Simulation summary

Crystal; Space group; Case; Method; Remark; Result
3R-WS2; -; -; GFN1-xTB (tight binding); doubtful: it relaxed to a cell whose proportions differ from the given one's by over 8%; "elastic constant C44 14.48 GPa; ν (Hill average) 0.243"
PdNi2Ag3In9; P3m1, no. 156; Mg_{Ag} defect (site 3 of 3), 1 in 9; r2SCAN; -; "cell parameter a 4.624 angstrom; lattice constant c 16.60 angstrom; average distance from the dopant site to its 11 nearest neighbors 2.930 angstrom; relative change in mean atomic volume 0.619 %"
CdAl4As4Se; R3m, no. 160; Ge_{As} defect (site 1 of 4), 1 in 16; vdW-DF-cx; doubtful: the moment doesn't fit the electron count, so bands are partly filled on this k-mesh; "total spin magnetic moment of the cell 0.553 Bohr magnetons; largest local magnetic moment (spin contribution) 0.119 Bohr magnetons"
Ba2CaPbTi4O12; Fmm2; -; HSE06; doubtful: the cell and its end members may not have kept one structure; mixing energy relative to BaPbTi2O6 and BaCaTi2O6 in the Pmm2 structure 1.259 meV/atom
(001) Ta4InSe4S4 surface; F-43m, no. 216; 10.4 Å film; r2SCAN; -; surface formation energy 0.3 J/m^2
Ta2CrMn3; R-3m, no. 166; Zn_{Mn} defect, 16.7% Zn; r2SCAN; doubtful: two programs disagree under PBEsol; "total spin magnetic moment of the cell 6.534 Bohr magnetons; largest local magnetic moment (spin contribution) 2.461 Bohr magnetons"
W2Mo2RuRhCo10; Imm2, no. 44; -; r2SCAN; -; "average DOS within approximately ±0.4 eV of the Fermi level 0.624 states/eV per atom; DOS spin polarization near E_F -1.65 %; largest local magnetic moment (spin contribution) 1.039 Bohr magnetons"
(11-20) Sc4Zn3Al surface; R-3m, no. 166; 9.4 Å film; r2SCAN; -; "average distance from each atom to its closest neighbor 2.844 angstrom; extent of the slab's atomic coordinates along the surface normal 7.322 angstrom; closest atom–atom distance 2.792 angstrom"
Ti2AgCu3; P3m1, no. 156; Pd_{Ag} defect, 1 in 9; PBEsol; -; energy of substitution -0.7 eV
In2TeSe; P-3m1, no. 164; sheet, 2 layers; HSE06+D3; -; CBM effective mass 0.16 m₀
(100) Ru3RhAl4 surface; I4/mmm, no. 139; 4.2 Å film; LDA; -; work function Φ 4.9 eV
MgCd3Te4; P-43m, no. 215; -; DSH; -; calculated band gap 2.1 eV
Co3Ni4Cu; P4mm, no. 99; -; PBEsol; -; "average DOS within approximately ±0.4 eV of the Fermi level 1.197 states/eV per atom; DOS spin polarization near E_F -60.94 %; largest local magnetic moment (spin contribution) 1.724 Bohr magnetons"
cotunnite-type MnF2; -; neutral Vac_{Mn} defect, 24-atom cell, Mn-rich; r2SCAN+rVV10; not the ground state; E_f 4.3 eV
Cu9Al2In; Immm; -; HSEsol; doubtful: it includes the strain energy of another functional's geometry; mixing energy relative to Cu3Al and Cu3In in the Fm-3m structure 2.596 meV/atom
PtAu4Ag; Cmc21, no. 36; -; PBEsol; -; Θ_D (elastic) 188.7 K
Cs2ScCoBr6; P-3m1; neutral Cs interstitial, 30-atom cell; r2SCAN; -; "total spin magnetic moment of the cell 5 Bohr magnetons; largest local magnetic moment (spin contribution) 1.950 Bohr magnetons"
PtSi; -; (101) film, about 8 Å thick, with Ni for the outermost Pt; PBEsol; -; "average distance from each atom to its closest neighbor 2.295 angstrom; thickness between the outermost atoms 6.500 angstrom; separation between a replacement atom and the closest atom in the rest of the thin film 2.190 angstrom"
Sn3Ge12Si; Pm, no. 6; -; r2SCAN; -; "cell parameter a 7.139 angstrom; cell parameter along the b axis 4.120 angstrom; lattice constant c 13.51 angstrom"
Ba3Mn2WO9; P-3m1, no. 164; Pt_{Mn} defect, 1 in 4; LDA; doubtful: it includes the strain energy of another functional's geometry; energy of substitution 3.8 eV
CuAuF5; C2/c, no. 15; O_{F} defect (next to 1 Au), 1 in 20; rVV10; -; energy of substitution 2.3 eV
Ca2LaSe3; P-3m1, no. 164; neutral B_{i} defect, 24-atom cell, from the pure elements; PBEsol; -; E_f 3.3 eV
Y3Sc4N7; Immm; S substituting for N (site 3 of 4), 1 in 14; r2SCAN; -; "calculated max. energy gap near E_F 0.559 eV; calculated highest occupied to lowest unoccupied eigenvalue gap 0.000 eV"
BaPbOsO6; C2; -; vdW-DF2; -; calculated band gap 0.6 eV